Simulation summary

Compound, Space group, System, Method, Remark, Substitutional energy [eV]
A15 Ti3Ir, Pm-3n, "Pt substituting for Ir, 1 in 8", r2SCAN, doubtful: it includes the strain energy of another functional's geometry, -0.30
Pt2S2SeTe, #156, "Cl atom occupying a Se lattice site, substituted fraction x = 1/4", PET-OMAD-S (machine-learned potential), doubtful: it includes the strain energy of another functional's geometry, 0.60
GaCuTe2, #160, "Mg atom occupying a Cu lattice site, substituted fraction x = 1/7", PBEsol, -, -0.84
CdHgSeTe, R3m, "In substituting for Cd, 1 in 7", PBEsol+D3, doubtful: it includes the strain energy of another functional's geometry, 0.54
SnGe2N4, #74, "Si atom occupying a N lattice site (next to 3 Ge and 1 Sn), substituted fraction x = 1/16", PBE+D3, -, 1.54
SiGe, #156, "Bi atom occupying a Ge lattice site, substituted fraction x = 1/18", PBE, doubtful: it includes the strain energy of another functional's geometry, 1.62
Si3Se2O4, C2, "Ge substituting for Si (4-fold site), 1 in 9", PET-OMat-S (machine-learned potential), -, 1.74
As2S3, #12, "C atom occupying an As lattice site (6-fold site), substituted fraction x = 1/12", PET-OMat-S+D3(BJ) (machine-learned potential), -, 2.48
VWS4, #187, "Sb atom occupying a W lattice site, substituted fraction x = 1/4", PBE+D3(BJ), -, 5.43
BaSrTi2O6, P4mm, "Pb substituting for Sr, 1 in 4", r2SCAN+rVV10, -, 4.68
La3BePS4, #215, "Al atom occupying a Be lattice site, substituted fraction x = 1/4", PET-OMat-S (machine-learned potential), -, 0.26
laitakarite (Bi4Se3), #166, "Sn atom occupying a Bi lattice site (next to 6 Se), substituted fraction x = 1/16", PET-MAD-S 1.6 (machine-learned potential), doubtful: it includes the strain energy of another functional's geometry, -0.28
WNb4CN4, #156, "F atom occupying a C lattice site, substituted fraction x = 1/4", r2SCAN, -, -1.09
Hf2S2SeTe, #156, "Zr atom occupying a Hf lattice site (6-fold site), substituted fraction x = 1/8", r2SCAN+D3(BJ), -, -0.05
AlGa4InP6, #156, "Ti atom occupying a Ga lattice site (site 1 of 4), substituted fraction x = 1/12", MACE-MPA-0 (machine-learned potential), -, 0.24
Nb6AsP5, C2, "Ti substituting for Nb (site 4 of 4), 1 in 30", r2SCAN+D3(BJ), -, -0.20